Simulation summary

Compound, Symmetry, Method, Result
Sr3Au2Al9, "Immm, no. 71", r2SCAN meta-GGA, closest Au–Al contact distance 2.60 Å; minimum Al–Al interatomic distance 2.75 Å; closest Sr–Al contact distance 3.23 Å
Ca2ZnAl7, "P4mm, no. 99", r2SCAN meta-GGA, plasma frequency 4.11 eV; root-mean-square Fermi velocity 7.55 ×10⁵ m/s; ρ·λ 24.2 ×10⁻¹⁶ Ω m²; minimum plasma frequency 2.14 eV; maximum plasma frequency 4.80 eV; product of resistivity and electron mean free path along the most favourable axis 18.2 ×10⁻¹⁶ Ω m²
C2H14CuF8N2O4V2, "P-1, no. 2", r²SCAN+U+rVV10, elastic stiffness C24 -0.4 GPa; elastic stiffness C25 -1.8 GPa; elastic stiffness C26 -16.6 GPa; elastic stiffness C34 -3.7 GPa; elastic stiffness C35 -3.7 GPa; elastic stiffness C36 -5.7 GPa
Sr3Fe2IrO9, "C2/m, no. 12", r²SCAN+U, electron occupation of the 3d subshell per iron atom 5.7; occupied Fe 3d band center relative to the valence band maximum -5.60 eV; electron occupation of the 5d subshell per iridium atom 6.1; occupied Ir 5d band center relative to the valence band maximum -5.29 eV; electron occupation of the 2p subshell per oxygen atom 5.1; occupied O 2p band center relative to the valence band maximum -2.82 eV
Ce4AmN5, "I4/mmm, no. 139", r2SCAN meta-GGA, unscreened Drude plasma energy 2.42 eV; unscreened plasma energy (minimum over polarisation directions) 1.70 eV; first (lowest) plasmon energy 12.96 eV; solar absorptance αs (opaque) 64 %; luminous transmittance T_lum for a 10 nm thin film 51 %; hyperbolic window width 0.00 eV
Nb4Ru7Ge6, "Im-3m, no. 229", r2SCAN meta-GGA, Nb 4d contribution to N(EF) in states per eV per Nb atom 0.50; Ru 4d contribution to N(EF) in states per eV per Ru atom 0.98; Ge 4s contribution to N(EF) in states per eV per Ge atom 0.004; Ge 4p contribution to N(EF) in states per eV per Ge atom 0.13
CaVGe3, "P63/mmc, no. 194", r2SCAN meta-GGA, net magnetization 0.0 Bohr magnetons per atom
BiHfTaO6, "P-31c, no. 163", r²SCAN with spin–orbit coupling, valence-band spin-splitting energy 0.00 meV; VB spin-splitting coefficient α 0.00 eV Å; spin splitting of the conduction band 0.00 meV; conduction band spin splitting parameter αc 0.00 eV Å